Compound; Symmetry; Case; Functional; Substitution energy [eV]
rhombohedral ordered SnS1.5Te0.5; No. 166; P atom occupying a Te lattice site, 1 in 4; PBEsol; 1.28
monoclinic ordered TiSi0.875Ge0.125; No. 12; Sn atom occupying a Si lattice site (site 2 of 5), 1 in 14; PBEsol; 1.05